Simulation summary

According to r²SCAN, MoFe3Si2 [#123] (under uniaxial strain of +1.6% in the [001] direction, other dimensions fixed) has a min. optical phonon freq. at Γ (imag. as negative) of 142.4 1/cm.
At the BLYP level, BaTa2O6 (barium metatantalate) [#162] shows a volume of 16.3 Å³ per atom.
At the MS1 level, Sc2TiAlC [#123] shows a ΔHf of -0.58 eV atom⁻¹.
At the r²SCAN level, Sc5AlN6 [Pmmm] (remark: without LO-TO splitting) shows a highest optical phonon frequency at Γ of 714 1/cm.
According to PBEsol+DMFT, TiVGe [#139] (+0.5% [100] uniaxial strain) has a calculated band gap Eg of 0.00 eV.
According to PET-OMAD-S+D3(BJ) (machine-learned potential), Li2TiI6 [R-3] has a ΔHf of -1.29 eV atom⁻¹.
At the PET-MAD-S 1.6 (machine-learned potential) level, MgZnInSn [#156] shows a G_Hill of 12.27 GPa, a modulus of elasticity (Hill average) of 33.64 GPa, an elastic constant C11 of 69.15 GPa, an elastic constant C12 of 36.85 GPa, an elastic constant C13 of 27.39 GPa and an elastic constant C33 of 67.82 GPa.
According to r²SCAN, La3Bi2Se [#71] (remark: without LO-TO splitting) has a highest optical phonon frequency at Γ of 138 1/cm.